Computed values

## Ti2P [P-62m]
rev-vdW-DF2 results
shortest P-Ti distance: 2.422 Å
shortest Ti-Ti distance: 2.828 Å